Computed values

Q: What does HSE06 give for Pd5Pt in C2/m, #12 (remark: doubtful: it includes the strain energy of another functional's geometry)?
A: The energy of formation is -0.01 eV/atom.

Task: estimate the BLYP result for In4AuRh in P4/mmm, #123 (remark: doubtful: it includes the strain energy of another functional's geometry).
Answer: energy of formation -0.17 eV/atom

Task: estimate the LDA result for Hf3PdCoSi4 in Cm, #8 (remark: doubtful: it includes the strain energy of another functional's geometry).
Answer: energy of formation -0.81 eV/atom

Task: estimate the r2SCAN result for IrAsTe in P21/c, #14.
Answer: energy of formation -0.50 eV/atom

Task: estimate the r2SCAN+rVV10+SOC result for a two-dimensional (2D) nanosheet of Ga6Te3SeS2 in Cm, #8 (1 layer) (remark: doubtful: it includes the strain energy of another functional's geometry).
Answer: energy of formation -0.50 eV/atom

Task: estimate the HSE06 result for W5Nb4 in I4/mmm, #139.
Answer: energy of formation -0.04 eV/atom

Task: estimate the optPBE-vdW result for Co3Rh2 in R-3m, #166 (remark: doubtful: it includes the strain energy of another functional's geometry).
Answer: energy of formation 0.08 eV/atom

Task: estimate the vdW-DF-cx result for Zn6S2TeSe3 in P1, #1 (remark: doubtful: it includes the strain energy of another functional's geometry).
Answer: energy of formation -0.64 eV/atom

Task: estimate the HSE06 result for GdCu in Pm-3m (remark: doubtful: it includes the strain energy of another functional's geometry).
Answer: energy of formation -0.11 eV/atom

Task: estimate the HSE06 result for Ga3Ta4Hf4Si in P2, #3.
Answer: energy of formation -0.49 eV/atom

Q: What does PET-OMat-S+D3(BJ) (machine-learned potential) give for ZrPtSSe3 in Cm?
A: The energy of formation is -0.82 eV/atom.

Task: estimate the LDA result for Ni2PtIrSi4 in Pm, #6 (remark: doubtful: it includes the strain energy of another functional's geometry).
Answer: energy of formation -0.66 eV/atom

Task: estimate the HSE06 result for Ag2Pt4Se3S3 in P3m1, #156.
Answer: energy of formation -0.44 eV/atom

Q: What does r2SCAN-L give for Na3Ba3PBi2 in P-62m (remark: doubtful: it includes the strain energy of another functional's geometry)?
A: The energy of formation is -0.89 eV/atom.

Task: estimate the r2SCAN result for Al4Ni2TaTi in Pmm2, #25.
Answer: energy of formation -0.34 eV/atom

Task: estimate the LDA result for CuClI in P-1, #2 (remark: doubtful: it includes the strain energy of another functional's geometry).
Answer: energy of formation -0.56 eV/atom

Q: What does rev-vdW-DF2 give for GeSSe in P21/c, #14?
A: The energy of formation is -0.31 eV/atom.

Task: estimate the SOGGA result for AlGa2In3P4Sb2 in Cm, #8.
Answer: energy of formation -0.11 eV/atom

Q: What does r2SCAN+D4 give for Cs2Br2Cl3F in P3m1, #156 (remark: doubtful: it includes the strain energy of another functional's geometry)?
A: The energy of formation is -1.44 eV/atom.

Task: estimate the LDA result for Pd2PtHf in P4/mmm, #123.
Answer: energy of formation -1.01 eV/atom

Task: estimate the PBEsol result for SnPbCdZnRb4 in Cm, #8.
Answer: energy of formation -0.14 eV/atom

Task: estimate the LDA result for AlGa2P3 in C2, #5 (remark: doubtful: it includes the strain energy of another functional's geometry).
Answer: energy of formation -0.46 eV/atom

Task: estimate the LDA result for a sheet of NiSe in R-3m (1 layer).
Answer: energy of formation -0.16 eV/atom

Task: estimate the HSE06 result for VY2AsO8 in I-4, #82.
Answer: energy of formation -2.85 eV/atom

Task: estimate the r2SCAN result for a two-dimensional (2D) nanosheet of V2Hf3S10 in C2/m, #12 (1 layer) (remark: doubtful: it includes the strain energy of another functional's geometry).
Answer: energy of formation -1.45 eV/atom

Q: What does OFR2 give for TiCuGe in P63mc, #186 (remark: doubtful: it includes the strain energy of another functional's geometry)?
A: The energy of formation is -0.41 eV/atom.

Task: estimate the PET-OMat-S (machine-learned potential) result for Ni2PtRh3Co2 in Cm, #8.
Answer: energy of formation 0.02 eV/atom

Q: What does PET-MAD-S 1.6 (machine-learned potential) give for Rh5Ti4Sc in P4/mmm, #123?
A: The energy of formation is -0.86 eV/atom.

Task: estimate the SevenNet-0 (machine-learned potential) result for PtBa2Si in R3m, #160.
Answer: energy of formation -0.83 eV/atom

Task: estimate the HSE06 result for Cd4MgO5 in I4/m, #87.
Answer: energy of formation -1.35 eV/atom

Task: estimate the LDA result for TaZr4N4 in I4/m, #87 (remark: doubtful: it includes the strain energy of another functional's geometry).
Answer: energy of formation -1.89 eV/atom

Q: What does PBEsol give for Hg2CuTi-type GaCoMn2 (remark: doubtful)?
A: The energy of formation is -0.18 eV/atom.